First-principles data

Calculations on Pt8V2Nb [C2/m] with r²SCAN yield an asymmetry parameter of the electric field gradient at V of 0.29. With r²SCAN, we obtain for IrCa3Ba [Pm-3m] an electric field gradient (EFG) V_zz at iridium nuclei of -1.56 ×10²¹ V/m², an asymmetry parameter of the electric field gradient at Ir of 0.00, an Ir quadrupolar coupling constant C_Q (absolute value) of 30.7 MHz and a maximum iridium nuclear quadrupole resonance (NQR) frequency of 15.4 MHz. With r²SCAN, we obtain for the a-Ba0.8Ge0.2O1.2–GaSb interface (remark: a learned potential made the glass; this method failed its lab check) a dielectric film density of 5.059 g cm⁻³ and an optical dielectric constant of the insulator of 3.299. With r2SCAN+rVV10, we obtain for AuCa2Sb [P4/mmm] an Au quadrupolar coupling constant C_Q (absolute value) of 164 MHz and a maximum gold nuclear quadrupole resonance (NQR) frequency of 82.1 MHz. With r2SCAN with HSE06 band edges, we obtain for a C atom occupying an O lattice site in Wadsley–Roth Nb9O25P [I-4] (at (0.05, 0.12, -0.0), Wyckoff 8g, synthesis conditions most conducive to this defect) (remark: By its imaginary polar vibration the perfect crystal would distort at 0 K, and these numbers are for the undistorted form) a defect formation energy of the +4 charge state for E_F at the valence band edge of -8.58 eV, a defect formation energy of the +2 charge state for E_F at the valence band edge of -2.47 eV, a defect formation energy of the +1 charge state for E_F at the valence band edge of 0.61 eV, a defect formation energy of the -1 charge state for E_F at the valence band edge of 7.62 eV and a defect formation energy of the -2 charge state for E_F at the valence band edge of 10.28 eV. Calculations on ZnRh6Fe [P4/mmm] with r2SCAN+SOC yield a magnetic anisotropy constant K of 0.45 MJ/m³ and a magnetic anisotropy ΔE of 0.31 meV per magnetic atom. With r2SCAN+U, we obtain for CrLiP2O7 [P2_1] a one-dimensional r.m.s. amplitude of vibration of lithium atoms at 298 K of 0.121 Å, a one-dimensional r.m.s. amplitude of vibration of chromium atoms at 298 K of 0.063 Å, a one-dimensional r.m.s. amplitude of vibration of phosphorus atoms at 298 K of 0.066 Å and a one-dimensional r.m.s. amplitude of vibration of oxygen atoms at 298 K of 0.089 Å. With r2SCAN with HSE06 band edges, we obtain for a vanadium atom occupying a Zr lattice site in Nb2ZrZnO8 [P2] a spectral width of the emission at T = 300 K (h⁺ capture, initial q = 0) of 0.62 eV. Calculations on alpha-VNaO3 [C2/c] with r²SCAN yield a one-dimensional r.m.s. amplitude of vibration of sodium atoms at 298 K of 0.132 Å, a one-dimensional r.m.s. amplitude of vibration of vanadium atoms at 298 K of 0.102 Å and a one-dimensional r.m.s. amplitude of vibration of oxygen atoms at 298 K of 0.135 Å. Calculations on positive charge carriers (holes) in beta-ZrI2 with r2SCAN+SOC (remark: The undoped crystal's own electrons and holes change the coefficient by 10 μV/K or more up to 10¹⁸ per cm³ at 300 K, up to 10²⁰ at 600 K and up to 10²⁰ at 900 K, and the second set's often at heavier doping and lower temperature too. Those values, of which some even have their sign reversed, hang on the gap, and on giving electrons and holes the same relaxation time. r2SCAN usually makes a gap too narrow. HSE06 gives these bands a gap of 0.65 eV) yield a thermoelectric power (TEP) at 900 K with doping of 1e+19 per cubic centimetre of -13 μV K⁻¹. With r2SCAN+SOC, we obtain for Al4Ni3Co [P4/mmm] a magnetic anisotropy constant K of -0.023 MJ/m³ and a magnetic anisotropy ΔE of -0.013 meV per magnetic atom. Calculations on Co4Mn3As [I4/mmm] with r2SCAN+SOC yield a m_orb(Co) for M ∥ c of 0.027 μ_B and a Co orbital moment for magnetization along the a axis of 0.028 μ_B. Calculations on Ga3CoCa3Ge2 [P-62m] with r²SCAN yield a Co quadrupolar coupling constant C_Q (absolute value) of 91.5 MHz, a maximum cobalt nuclear quadrupole resonance (NQR) frequency of 18.8 MHz, an electric field gradient (EFG) V_zz at gallium nuclei of -7.36 ×10²¹ V/m², an asymmetry parameter of the electric field gradient at Ga of 0.24, a Ga quadrupolar coupling constant C_Q (absolute value) of 30.4 MHz and a maximum gallium nuclear quadrupole resonance (NQR) frequency of 15.4 MHz. Calculations on Fe2Ti4Si5 [Ibam] with r2SCAN+SOC yield a Fe orbital moment for magnetization along the a axis of 0.045 μ_B and a m_orb(Fe) for M ∥ c of 0.046 μ_B. With G₀W₀@r2SCAN, we obtain for K2CuNbS4 [Fddd] (on the r2SCAN+rVV10 structure) a calculated E_g (direct) of 3.66 eV. With r2SCAN+rVV10, we obtain for C16H10HgN4O2 [P-1] an electric field gradient (EFG) V_zz at mercury nuclei of -80.1 ×10²¹ V/m², an asymmetry parameter of the electric field gradient at Hg of 0.26, a Hg quadrupolar coupling constant C_Q (absolute value) of 750 MHz and a maximum mercury nuclear quadrupole resonance (NQR) frequency of 379 MHz. With HSE06+SOC, we obtain for holes in Y2Zr8O19 [P-4m2] (remark: The holes are so heavy that they may hop rather than move in bands, which the calculation assumes) a maximum PF/τ at 300 K of 3.7 ×10¹⁰ W/(m K² s), a maximum PF/τ at 600 K of 11 ×10¹⁰ W/(m K² s) and a maximum PF/τ at 900 K of 19 ×10¹⁰ W/(m K² s). With r2SCAN+rVV10, we obtain for Ba5P3 [C2/m] a calculated E_g (direct) of 0.23 eV. Calculations on a Nb atom occupying a Zr lattice site in m-ZrO2 with r2SCAN with HSE06 band edges yield a (0/+) CTL above the VBM of 3.92 eV, a (0/+) CTL below the CBM of 1.28 eV and a (-/0) CTL below the CBM of 0.80 eV. Calculations on RhNi6Fe [P-6m2] with r2SCAN+SOC yield a m_orb(Fe) for M ∥ c of 0.057 μ_B, a m_orb(Rh) for M ∥ c of 0.068 μ_B, a Fe orbital moment for magnetization along the a axis of 0.057 μ_B and a Rh orbital moment for magnetization along the a axis of 0.072 μ_B. With r2SCAN+U+rVV10, we obtain for NiHg2Cs2Br8 [C2/m] a V/N of 33.1 Å³ per atom. Calculations on AlFeY3S7 [P6_3] with r²SCAN yield an energy width of the spin-wave spectrum of 37 meV. Calculations on the a-TiO1.71N0.19–4H-SiC interface with r²SCAN (remark: a learned potential made the glass) yield a dielectric film density of 3.338 g cm⁻³ and an optical dielectric constant of the insulator of 4.990. Calculations on the 197Au Mössbauer spectrum of Sc2MgAu2Zn2Al [P-4m2] with r²SCAN yield a QS(Au) of 0.24 mm/s, an electric field gradient (EFG) V_zz at gold nuclei of 2.17 ×10²¹ V/m² and an asymmetry parameter of the electric field gradient at Au of 0.38.